Simulation summary

[r2SCAN] Ni3Mo2Al (P4/mmm): bulk modulus K = 228 GPa
[SevenNet-0 (machine-learned potential)] Ba2CuH6 (I4/mmm, no. 139): bulk modulus K = 40 GPa